Computed values

Crystal & Space group & Case & Theory & Remark & Result & expt. \\
\hline
BN & F-43m & - & HSE06+BSE & - & RI at 589 nm (incl. excitons) 2.145 & refractive index 2.117 (cubic (zincblende), at 589 nm, 300 K) \\
tetragonal PdIn₆ & #123 & V_In× (site 1 of 3), 28-atom cell & DFT (r2SCAN) & - & mean density of states in a window of roughly ±0.4 eV centred on EF 0.440 states/eV per atom & - \\
rhombohedral Rh₃Sn₄ & #166 & - & DFT (r2SCAN) & - & unit-cell parameter a 4.108 Å; c lattice constant 28.85 Å & - \\
ZrTiC2 & R-3m & (11-20) surface, 6.4 Å film & DFT-PBEsol & - & mean density of states in a window of roughly ±0.2 eV centred on EF 0.229 states/eV per atom & - \\
trigonal Nb₃VGa₂C₂ & #156 & - & MACE-MPA-0 (machine-learned potential) & without LO-TO splitting & maximum zone-center phonon frequency (no LO-TO splitting) 543 cm⁻¹ & - \\
(10-10)-oriented hexagonal Sc₃PtGa₅ surface & #189 & 11.4 Å film & PET-OMat-S (machine-learned potential) & - & surface energy per unit area 1.3 J/m2 & - \\
orthorhombic La₂Au₄Ag₃ & #69 & - & DFT (r2SCAN) & - & E_form -0.5 eV atom⁻¹ & - \\
HfTe5 & - & neutral Hf-on-Te antisite (site 5 of 5) in a sheet, 30-atom cell, Hf-rich & r2SCAN+SOC & doubtful: it includes the strain energy of another functional's geometry & E_form -1.5 eV & - \\
orthorhombic Sr₂ZnO₃ & #71 & V_O× (next to 2 Zn), 30-atom cell, from the pure elements & SevenNet-0 (machine-learned potential) & - & E_form 3.5 eV & - \\
trigonal ZrTi₂SnS₈ & #156 & - & r2SCAN+D3(BJ) & - & unit-cell parameter a 3.546 Å; c lattice constant 23.44 Å & - \\
Hf3Ti3GeSi2 & P-62m & - & DFT-PBEsol & - & mean density of states in a window of roughly ±0.2 eV centred on EF 0.542 states/eV per atom; modulus of rigidity (Hill average) 92.21 GPa; Young's modulus (Voigt–Reuss–Hill average) 229.9 GPa; second-order elastic constant C11 276.5 GPa; second-order elastic constant C12 81.53 GPa; second-order elastic constant C13 110.4 GPa & - \\
monoclinic NbWMo₂C₂ & #4 & V_Mo× (site 1 of 2), 24-atom cell & DFT (r2SCAN) & - & average outward displacement of the defect's nearest neighbors -0.033 Å; maximum displacement of a host atom from its unrelaxed position 0.157 Å & - \\
Si2C & I41/amd & (110) surface, 8.0 Å film & DFT (LDA) & - & mean density of states in a window of roughly ±0.2 eV centred on EF 0.194 states/eV per atom & - \\
IrCoGe2 & Fm-3m & (110) surface, 6.3 Å film & hybrid DFT (HSE06) & - & total magnetic moment per atom 0.4 μ_B/atom & - \\
CoPtCu3 & Cm & - & DFT (r2SCAN) & - & mean density of states in a window of roughly ±0.4 eV centred on EF 0.472 states/eV per atom; degree of spin polarisation around EF -34.98 %; modulus of rigidity (Hill average) 70.11 GPa; Young's modulus (Voigt–Reuss–Hill average) 187.1 GPa; maximum local spin moment 2.007 μ_B; isotropic Poisson ratio (VRH) 0.334 & - \\
rhombohedral InB₄N₄P & #160 & V_P×, 40-atom cell, from the pure elements & WC & doubtful: it includes the strain energy of another functional's geometry & E_form 2.5 eV & - \\
TaPtSe3Te & Cm & sheet, 1 layer & DFT (LDA) & doubtful: it includes the strain energy of another functional's geometry & E_form -0.4 eV atom⁻¹ & - \\
orthorhombic CsTe & #55 & Ba_Cs, 25% Ba & DFT-PBEsol & doubtful: the moment doesn't fit the electron count, so bands are partly filled on this k-mesh & net spin magnetisation per cell 0.900 μ_B; maximum local spin moment 0.328 μ_B & - \\
BaCu₂Al & - & thin film exposing the (10-10) face, about 7 Å thick (on the ordered crystal's own axes), with Au for the outermost Cu & DFT-PBEsol & doubtful & mean density of states in a window of roughly ±0.2 eV centred on EF 0.535 states/eV per atom & - \\
ilmenite-type ZnSiO₃ & #148 & B_Si, 1 in 8 & mBJ & - & net spin magnetisation per cell 1 μ_B; maximum local spin moment 0.255 μ_B & - \\
Ta₄Mo & - & thin film exposing the (001) face, about 8 Å thick ({100} on the underlying cubic axes) & DFT-PBEsol & - & unit-cell parameter a 3.233 Å; average nearest-neighbour interatomic distance 2.745 Å; height difference Δz between the highest and lowest atoms 6.189 Å & - \\
rhombohedral Ta₂Mo₅ & #166 & V_Mo× (next to 2 Mo and 6 Ta), 28-atom cell, Ta-rich & r2SCAN+SOC & - & E_form 3.6 eV & - \\
(010)-oriented orthorhombic AgInSe₂ surface & - & 17.1 Å film & hybrid DFT (HSE06) & - & E_vac − E_VBM 6.1 eV & - \\
(110)-oriented cubic Pd₂AuZn surface & #225 & 4.4 Å film & WC & - & mean density of states in a window of roughly ±0.2 eV centred on EF 0.319 states/eV per atom & - \\
La5P4As & Immm & (001) surface, 10.6 Å film & DFT-PBEsol & - & mean density of states in a window of roughly ±0.2 eV centred on EF 0.364 states/eV per atom & - \\
(110)-oriented MnP-type ZrTe surface & #62 & 8.3 Å film & DFT (r2SCAN) & - & surface energy per unit area 1.2 J/m2 & - \\
tetragonal Ni₁₂Sn₃Sb & #123 & - & PET-OMat-S (machine-learned potential) & - & E_form -0.2 eV atom⁻¹ & - \\
Hf5Te8 & C2/m & - & DFT-PBEsol & - & volume per atom 27 A^3/atom & - \\
(001)-oriented monoclinic Nb₂VC₂ surface & #12 & 5.5 Å film & v2-sregTM & - & electron work function 3.4 eV & - \\
(11-20)-oriented rhombohedral AgCl surface & #160 & 8.4 Å film & HISS & doubtful: it includes the strain energy of another functional's geometry & surface energy per unit area 0.2 J/m2 & - \\
tetragonal Fr₂RbNbTe₄ & #121 & - & PET-MAD-S 1.6 (machine-learned potential) & - & lowest Γ-point phonon frequency excluding acoustic modes (imaginary reported as negative) 21.66 cm⁻¹ & - \\
tetragonal MnCu₂Ga & #123 & Cu_Mn×, 32-atom cell, from the pure elements & MACE-MPA-0 (machine-learned potential) & - & E_form 0.0 eV & - \\